DFT-r2SCAN predicts that Nb4Al [Fmmm, orthorhombic] has a plasma frequency of 5.98 eV, a rms Fermi velocity of 5.33 ×10⁵ m/s, a resistivity times mean free path of 7.98 ×10⁻¹⁶ Ω m², a lowest plasma frequency of 3.72 eV, a highest plasma frequency of 7.37 eV and a resistivity times mean free path along best axis of 5.32 ×10⁻¹⁶ Ω m². DFT-r2SCAN predicts that FeNi2Ga3 [P4/mmm, tetragonal] has a plasma frequency of 4.09 eV, a rms Fermi velocity of 4.78 ×10⁵ m/s, a resistivity times mean free path of 15.0 ×10⁻¹⁶ Ω m², a lowest plasma frequency of 3.90 eV, a highest plasma frequency of 4.43 eV and a resistivity times mean free path along best axis of 13.9 ×10⁻¹⁶ Ω m².